{"formula": "Sc4ZrNi2Bi", "sg": "I4/mcm", "xc": "DFT (r2SCAN)", "bulk modulus K [GPa]": 71}
{"formula": "Y2IrGe2", "sg": "C2/m", "xc": "DFT (r2SCAN)", "ΔEf [eV per atom]": -1.02}
{"formula": "Ag2HgSiSe3S", "sg": "Cm", "xc": "HSE06+D3", "ΔEf [eV per atom]": -0.34}
{"formula": "PdAg3", "sg": "I4/mmm", "xc": "DFT (r2SCAN)", "mass density [g cm⁻³]": 10.76, "decomposition energy ΔEd (compound minus competing phases) [meV per atom]": 0, "cohesive energy per atom [eV per atom]": 3.25, "Fermi-level density of states [per eV per atom]": 0.26}
{"formula": "BaPtSi2", "sg": "Pmmn", "case": "F at an interstitial site", "xc": "DFT (r2SCAN)", "Eb of one added F atom [eV]": 4.28, "volume change on inserting one F atom [Å³]": 8.2, "change in total magnetic moment of the cell on adding one F atom [μ_B]": 0.00}
{"formula": "Zr2CuSi2", "sg": "C2/m", "xc": "DFT (r2SCAN)", "mass density [g cm⁻³]": 6.14, "decomposition energy ΔEd (compound minus competing phases) [meV per atom]": 7, "cohesive energy per atom [eV per atom]": 5.73, "Fermi-level density of states [per eV per atom]": 0.43}
{"formula": "Ti2AsTe2", "sg": "R-3m", "xc": "r2SCAN+rVV10", "bulk modulus K [GPa]": 44}
{"formula": "Rh3TlPbS2", "sg": "R-3m", "xc": "r2SCAN+rVV10", "ΔEf [eV per atom]": -0.45}